Compound	System	Theory	out-of-plane distance between the outermost atoms [angstrom]
Cr2S2Se	sheet	PBE+D3(BJ)	6.698